{"formula": "Ag2 La1 Sc2", "sg": "P4/mbm", "xc": "r²SCAN", "formation energy [eV/atom]": -0.1}
{"formula": "Co2 La2 Sn1", "sg": "Cmmm", "xc": "r2SCAN + spin-orbit coupling", "orbital moments (spins along a, Co) [μB]": 0.084, "orbital moments (spins along c, Co) [μB]": 0.072}
{"formula": "Hg2 Se6 Tl3 U1", "sg": "C2/m", "xc": "r2SCAN+rVV10", "electrons per atom (filled shells, Tl 6s)": 1.9, "band centre from the valence band top (filled shells, Tl 6s) [eV]": -4.38, "electrons per atom (filled shells, Tl 6p)": 1.0, "electrons per atom (filled shells, Hg 5d)": 9.9, "band centre from the valence band top (filled shells, Hg 5d) [eV]": -6.60, "electrons per atom (filled shells, U 6d)": 2.6}
{"formula": "Rb3BrClF", "sg": "P21/m", "xc": "r2SCAN+rVV10", "nearest neighbours (Rb–F) [Å]": 2.68, "nearest neighbours (Rb–Cl) [Å]": 3.25, "nearest neighbours (Rb–Br) [Å]": 3.43}